DFT results

Crystal & Symmetry & Method & Bulk elastic modulus [GPa] & expt. \\
\hline
Au2BaSiSe4 & I222 & r2SCAN+rVV10 & 35 & - \\
Ca3Ni3Al intermetallic & Cmcm & r2SCAN & 60 & - \\
mercury gold iodide HgAu3I3 & C2/m & r2SCAN+rVV10 & 17 & - \\
calcium aluminum antimonide Ca5Al2Sb6 & Pbam & r2SCAN+rVV10 & 45 & bulk modulus = 39.4 GPa (speed of sound) \\
Pd5GaBi intermetallic & P4/mmm & r2SCAN & 145 & - \\
NaGdPd2F8 & I422 & r2SCAN & 72 & - \\
Li2ZnSnS4 & Pc & r2SCAN & 42 & - \\
PdTeBr2 & P-1 & r2SCAN+rVV10 & 24 & - \\
strontium indium tantalum oxide Sr2InTaO6 & P21/c & r2SCAN & 162 & - \\
Ca3NiSn3 intermetallic & C2/m & r2SCAN+rVV10 & 53 & - \\
Sc2WO6 & P42/mnm & r2SCAN & 201 & - \\
barium nickel phosphide BaNi8P4 & I4/m & r2SCAN & 154 & - \\
BaSnB2O6 & R-3 & r2SCAN & 108 & - \\
barium vanadium oxide Ba5V3O13 & P63/m & r2SCAN & 64 & - \\
ScV2O6 & Cm & r2SCAN+U & 47 & - \\
Sc2NiGa8 intermetallic & P4/mmm & r2SCAN & 93 & - \\